{"formula": "Ca2Ta2O7", "sg": "C2/m", "xc": "r2SCAN meta-GGA", "average QTAIM atomic volume of Ca [Å³]": 12.2, "average QTAIM atomic volume of Ta [Å³]": 11.0, "average QTAIM atomic volume of O [Å³]": 18.5}
{"formula": "hexagonal BaHfSe3", "sg": "No. 194", "xc": "r2SCAN+rVV10", "average QTAIM atomic volume of Ba [Å³]": 28.8, "average QTAIM atomic volume of Hf [Å³]": 12.8, "average QTAIM atomic volume of Se [Å³]": 32.8}
{"formula": "C13H10ClI2N", "sg": "C2/c", "xc": "r2SCAN+rVV10", "average QTAIM atomic volume of C [Å³]": 10.5, "average QTAIM atomic volume of H [Å³]": 6.1, "average QTAIM atomic volume of N [Å³]": 13.5, "average QTAIM atomic volume of I [Å³]": 46.8, "average QTAIM atomic volume of Cl [Å³]": 32.0}
{"formula": "orthorhombic NbSnBi", "sg": "No. 70", "xc": "r2SCAN meta-GGA", "average QTAIM atomic volume of Nb [Å³]": 17.1, "average QTAIM atomic volume of Sn [Å³]": 25.8, "average QTAIM atomic volume of Bi [Å³]": 27.5}